Calculated properties

Pd₃Cu₅ (space group Cmmm) by DFT-r2SCAN → density of states within about 0.4 eV of the Fermi level 0.448 states/eV per atom
Y₂ZnGe (space group C2/m) by WC → density of states within about 0.4 eV of the Fermi level 0.577 states/eV per atom
Zr3V3C (space group Fd-3m), B substituting for C, 1 in 4 by r²SCAN-L → density of states within about 0.4 eV of the Fermi level 1.366 states/eV per atom
La₂Ir₄Sn₃Ge (space group P4̄m2), neutral vacant Ir site (Va_Ir) (site 3 of 3), 30-atom cell by optB88-vdW → density of states within about 0.4 eV of the Fermi level 0.562 states/eV per atom